Task: estimate the r²SCAN result for rock-salt HoTe (Fm-3m).
Answer: G 25 GPa and elastic modulus 67 GPa